First-principles data

At the GGA-PBEsol level, hexagonal AgLuO₂ (P6₃/mmc) (shear strain of +3.38% between the [0001] and [11̄00] directions) (remark: doubtful) shows a hole mass (harmonic mean over directions) of 1.257 m_e.

According to r²SCAN, rhombohedral NiPtHf₂Si₂ (R3m) has a hole mass (harmonic mean over directions) of 0.626 m_e, a shear modulus (Hill average) of 82.61 GPa, a Young's modulus (Hill average) of 213.3 GPa, an elastic constant C11 of 280.3 GPa and an elastic constant C12 of 119.1 GPa.

According to GGA-PBEsol, corundum-type Mg4Ta2O9 (P-3c1) (+3% biaxial strain in the (11-20) plane) has a hole mass (harmonic mean over directions) of 1.168 m_e, an energy relative to the unstrained cell of 15.90 meV/atom and a mean in-plane stress, positive in tension of 7.838 GPa.

At the r²SCAN level, orthorhombic AuCs₃Ge₄ (Pmmn) (biaxially strained by +2.4% in the (001) plane) (remark: doubtful) shows a hole mass (harmonic mean over directions) of 0.334 m_e.